First-principles data

compound; system; method; remark; result
Ru at a Σ = 13 (431)[-111] symmetric tilt GB in body-centred cubic Mo; solute concentration at the boundary of 1 atom/1.01 nm²; r2SCAN; not checked against measurements; surface binding energy of the solute relative to a substitutional site in bulk Mo, negative for binding, at the most stable site on either fracture surface -0.85 eV
Co at the coincidence interface of Mo(110) with Ti-terminated TiN(111); one solute atom per 0.98 nm², matched at 14:13 surface cells, rotated by 0.8°, TiN strained by 0.2% and -2.7%; r2SCAN; "not checked against measurements; an idealized interface, with no sites tried inside the TiN"; E_seg^FS, solute from a bulk substitutional site in Mo to the TiN fracture surface (negative = binding) -0.01 eV